First-principles data

Crystal  Case  Functional  Remark  Ionization potential [eV]
ordered W₀.₅Mo₀.₅Te₁.₂₅Se₀.₇₅  nanosheet  vdW-DF-cx  doubtful  5.14